First-principles data

HfTiN2 (hafnium titanium nitride) (P4/mmm, #123)
functional: r2SCAN meta-GGA
DOS within ~0.2 eV of EF: 0.399 states/eV per atom
average band velocity magnitude at EF: 7.591 10⁵ m/s
Hill shear modulus: 183.9 GPa
VRH Young's modulus: 455.1 GPa
single-crystal elastic constant C11: 530.6 GPa
single-crystal elastic constant C12: 212.7 GPa

Ti4C3 (R3m), +2% uniaxial strain along [0001], other dimensions held
functional: GGA-PBEsol
DOS within ~0.2 eV of EF: 0.395 states/eV per atom
strain energy: 3.861 meV/atom
uniaxial tensile stress (negative in compression): 5.531 GPa

BiSbS3, two-dimensional crystal, under an in-plane biaxial strain of +1.6%
functional: GGA-PBEsol
remark: doubtful
VBM depth below vacuum: 6.11 eV

L10 PtPd (P4/mmm, #123)
functional: EAM (force field)
single-crystal elastic constant C44: 84.68 GPa
Poisson's ratio (Voigt–Reuss–Hill average): 0.390
polycrystalline longitudinal sound velocity: 4.566 km/s
polycrystalline transverse sound velocity: 1.941 km/s
elastic Debye temperature θD: 266.4 K

Cd2SeTe (Cm, #8)
functional: bond-order (force field)
average volume per atom: 30.6 Å³/atom

Ba2ZrTe4 (I4/mmm)
functional: WC
average volume per atom: 37.7 Å³/atom

CsKCr4As4 (cesium potassium chromium arsenide) (C2/m, #12)
functional: GGA-PBE
DOS within ~0.2 eV of EF: 0.347 states/eV per atom

Ti2TaVC4 (titanium tantalum vanadium carbide) (C2/m, #12)
functional: SevenNet-l3i5 (machine-learned potential)
Hill shear modulus: 169.2 GPa
VRH Young's modulus: 419.8 GPa
Poisson's ratio (Voigt–Reuss–Hill average): 0.241
polycrystalline longitudinal sound velocity: 8.064 km/s
polycrystalline transverse sound velocity: 4.712 km/s
elastic Debye temperature θD: 716.6 K

zinc-blende SiGe
functional: GGA-PBEsol
theoretical band gap Eg: 0.46 eV
experiment: Si0.5Ge0.5 (alloy, amorphous): optical gap = 1.43 eV (film, hydrogenated a-Si,Ge:H, about 50 at.% Ge, magnetron sputtered, Tauc plot)

NbTaCN (P4/mmm, #123), (100) in-plane biaxial strain of +2.4%, no out-of-plane cell relaxation
functional: revPBE
DOS within ~0.2 eV of EF: 0.419 states/eV per atom
average band velocity magnitude at EF: 8.088 10⁵ m/s

GaAlSb2 (gallium aluminum antimonide) (P-4m2, #115), uniaxial strain ∥ [110]: +3%, transverse dimensions constant
functional: GW (G0W0@PBE)
theoretical band gap Eg: 0.56 eV

CdLiPO4 (I-4, #82), (110) in-plane biaxial strain of +1.6%, no out-of-plane cell relaxation
functional: MACE-MPA-0 (machine-learned potential)
strain energy: 2.579 meV/atom
half-trace of the in-plane stress tensor (compression negative): 1.800 GPa